* β-Si3N4(0001) with 6.0 F and 6.0 NH per nm², F atom (bonded to N of the surface) of reacted F2 (split into F (on N) and F (on Si)), coverage 0.67 per nm²: r2SCAN ΔSCF on r2SCAN+rVV10 geometries (remark: not checked against measurements; other products may be lower) F 1s XPS shift, initial-state part (ref. F bonded to F in F2 gas) -1.94 eV